Calculations on a surface W atom (bonded to 10 W, and to 2 C and Hf of the adsorbate; 0.3 Å above the adsorbate-free surface's top heavy atom) beside intact adsorbed HfCp(NMe2)3 on clean W(110) (adsorbed at an areal density of 0.88/nm²) with r2SCAN+rVV10 (remark: partly dissociated, with a bond stretched by over 18%) yield a W-W bond length (min) of 2.75 Å, a maximum bond distance r_max(W–W) of 3.29 Å, a closest W–C contact distance to the adsorbate of 2.17 Å, a longest W–C bond length to the adsorbate of 2.55 Å and a surface–adsorbate W–Hf bond length of 3.23 Å.